Simulation summary

Q: What does r2SCAN meta-GGA give for Rh2Ga2Ge (P-3m1)?
A: The net magnetization is 0.00 Bohr magnetons per atom.

Task: estimate the r2SCAN meta-GGA result for O3SY2Zn (P63mc).
Answer: net magnetization 0.00 Bohr magnetons per atom

Q: What does r2SCAN meta-GGA give for intermetallic Pt2Al3 (P-3m1)?
A: The net magnetization is 0.00 Bohr magnetons per atom.

Q: What does r2SCAN+U give for Sr2FeSnO6 (strontium iron tin oxide) (P4/mmm) (remark: the magnetic order is undecided)?
A: The net magnetization is 0.00 Bohr magnetons per atom.

Q: What does DFT (PBE) give for Lu2N3OY2 (P4/mmm)?
A: The net magnetization is 0.00 Bohr magnetons per atom.

Task: estimate the HSE06 hybrid DFT result for FNO4Th3 (Imm2).
Answer: net magnetization 0.00 Bohr magnetons per atom

Task: estimate the DFT (PBEsol) result for NaCaAlH6 (F-43m).
Answer: net magnetization 0.00 Bohr magnetons per atom

Task: estimate the r2SCAN meta-GGA result for intermetallic Co2PtCu (P-3m1) (remark: the magnetic order is undecided).
Answer: net magnetization 1.07 Bohr magnetons per atom

Q: What does DFT (PBE) give for TaSi2 (I4/mmm)?
A: The net magnetization is 0.00 Bohr magnetons per atom.

Q: What does r2SCAN+rVV10 give for TlHfSe2 (thallium hafnium selenide) (R-3m)?
A: The net magnetization is 0.00 Bohr magnetons per atom.

Q: What does r2SCAN meta-GGA give for uranium diantimonide (USb2) (P4/nmm)?
A: The net magnetization is 0.00 Bohr magnetons per atom.

Task: estimate the r2SCAN meta-GGA result for As6Hf5ScSe12 (P31m).
Answer: net magnetization 0.00 Bohr magnetons per atom

Q: What does r2SCAN+rVV10 give for CuHg2AlTe4 (copper mercury aluminum telluride) (I-42m)?
A: The net magnetization is 0.00 Bohr magnetons per atom.

Task: estimate the r2SCAN meta-GGA result for FHfN (Pbcm).
Answer: net magnetization 0.00 Bohr magnetons per atom

Task: estimate the r2SCAN meta-GGA result for intermetallic IrGa3 (P63/mmc).
Answer: net magnetization 0.00 Bohr magnetons per atom

Task: estimate the DFT (PBE) result for CsTi2SeS3 (R-3m).
Answer: net magnetization 0.00 Bohr magnetons per atom

Task: estimate the r2SCAN+D4 result for O8S2Si (P-4).
Answer: net magnetization 0.00 Bohr magnetons per atom

Task: estimate the r2SCAN+U result for MnCl2 (P-3m1) (remark: the magnetic order is undecided).
Answer: net magnetization 1.67 Bohr magnetons per atom

Q: What does r2SCAN meta-GGA give for AlKNa2O8V2 (P-3m1)?
A: The net magnetization is 0.00 Bohr magnetons per atom.

Task: estimate the r2SCAN meta-GGA result for KCu3S2 (potassium copper sulfide) (C2/m).
Answer: net magnetization 0.00 Bohr magnetons per atom

Q: What does r2SCAN meta-GGA give for Ni3RhSb8 (nickel rhodium antimonide) (P2/m)?
A: The net magnetization is 0.00 Bohr magnetons per atom.

Q: What does DFT-LDA give for intermetallic NaLi2Au (Fm-3m)?
A: The net magnetization is 0.00 Bohr magnetons per atom.

Q: What does r2SCAN meta-GGA give for Ba3HfTi2O9 (barium hafnium titanium oxide) (Cm)?
A: The net magnetization is 0.00 Bohr magnetons per atom.

Task: estimate the DFT (PBEsol) result for orthorhombic Ni3Sb.
Answer: net magnetization 0.00 Bohr magnetons per atom

Q: What does DFT (PBE) give for L12 CdPt3?
A: The net magnetization is 0.00 Bohr magnetons per atom.

Q: What does r2SCAN+rVV10 give for YGaHf2Se6 (yttrium gallium hafnium selenide) (P-31m)?
A: The net magnetization is 0.00 Bohr magnetons per atom.

Q: What does r2SCAN meta-GGA give for AcPdAlSi2 (actinium palladium aluminum silicide) (I4mm)?
A: The net magnetization is 0.00 Bohr magnetons per atom.

Q: What does r2SCAN meta-GGA give for Ba2CuAs (barium copper arsenide) (R-3m)?
A: The net magnetization is 0.00 Bohr magnetons per atom.

Task: estimate the r2SCAN meta-GGA result for intermetallic NdCuAl (P-62m) (remark: 4f moments left out).
Answer: net magnetization 0.00 Bohr magnetons per atom
When it is measured, the saturation moment per atom is 0.6 μB (Fe2P type, printed per rare-earth atom).

Task: estimate the r2SCAN+rVV10 result for pyrite-type cadmium peroxide.
Answer: net magnetization 0.00 Bohr magnetons per atom

Q: What does r2SCAN meta-GGA give for Cs2ZnO2 (cesium zinc oxide) (C2/m)?
A: The net magnetization is 0.00 Bohr magnetons per atom.

Q: What does r2SCAN+rVV10 give for K2BeO2 (potassium beryllium oxide) (P21/c)?
A: The net magnetization is 0.00 Bohr magnetons per atom.